DFT results

* trigonal ZnHgCdS₃(112̄0) surface (space group P3m1, #156), film thickness 8.2 Å: PBE mean NN distance 2.411 angstrom, height difference between the highest and lowest nuclei in the film 6.742 angstrom, minimum interatomic distance 2.295 angstrom
* α-V₂O₅(010) surface (space group Pmmn, #59), film thickness 17.5 Å: LDA ionization potential 6.6 eV
* rhombohedral BiSbSTe₂ (space group R3m, #160), point defect Se_S, on 1 of 7 sublattice sites: PBE+D3(BJ) computed gap between the highest occupied and lowest unoccupied levels 0.175 eV
* rutile GeO₂(110) surface, film thickness 12.7 Å: r2SCAN E_vac − E_CBM 6.5 eV
* BaCa2S3 (space group P-3m1), (11-20) surface, 8.3 Å film: PBE+D3(BJ) (remark: doubtful: it includes the strain energy of another functional's geometry) specific surface energy 0.9 J/m^2
* SnGe3SSe3 (space group Pm): r²SCAN+rVV10 unit cell dimension a 4.557 angstrom, cell parameter along the b axis 3.832 angstrom, lattice parameter c 10.94 angstrom
* orthorhombic SnSi₂CGe₂ (space group Imm2, #44): PET-OMat-S (machine-learned potential) isotropic shear modulus μ (Hill approximation) 41.10 GPa, aggregate Young's modulus Y (VRH) 105.4 GPa
* rhombohedral ZnSnSe₂ (space group R3m, #160), point defect Bi_Se (next to 3 Sn), on 1 of 14 sublattice sites: MACE-MPA-0 (machine-learned potential) (remark: doubtful: it includes the strain energy of another functional's geometry) substitution energy 0.9 eV
* trigonal ordered In₀.₅Ga₀.₅N (space group P3m1, #156), neutral point defect Vac_N (site 4 of 8), 48-atom cell, chemical potentials of the pure elements: SCAN (remark: doubtful: it includes the strain energy of another functional's geometry) ΔE_f 1.9 eV
* hexagonal Al₃ScC₃ (space group P6₃/mmc, #194), neutral point defect Vac_C (3-fold site), simulation box of 56 atoms: r2SCAN computed largest spacing between adjacent energy levels near the Fermi level 0.677 eV, computed gap between the highest occupied and lowest unoccupied levels 0.000 eV
* monoclinic BiSbSeTe₂ (space group C2/m, #12), two-dimensional (2D) nanosheet, 1 layer thick: BLYP+D3(BJ) ionization potential 4.9 eV
* InGaSeTe (space group P3m1), sheet, 1 layer: LDA (remark: doubtful) E_vac − E_CBM 4.8 eV
* tetragonal Sr₄H₄BrCl₃ (space group I4mm, #107): PBE transverse elastic wave velocity in the polycrystal 2.384 km/s, elastic Debye temperature θ_D 287.9 K
* tetragonal ordered Ga₀.₂₅Al₀.₇₅As (space group P4̄m2, #115), point defect Zn_Ga, on 1 of 4 sublattice sites: PBE unit cell dimension a 4.048 angstrom, lattice parameter c 11.54 angstrom, average bond length at the dopant site (4 nearest neighbors) 2.478 angstrom, atomic volume change ΔΩ/Ω_0 -0.186 %
* tetragonal Al₂AsN (space group P4̄m2, #115): PBE near-Fermi-level density of states (DOS, window half-width ≈ 0.4 eV) 0.203 states/eV per atom
* Si2GeO6 (space group C222): rigid-ion Morse (force field) atomic volume 15 A^3/atom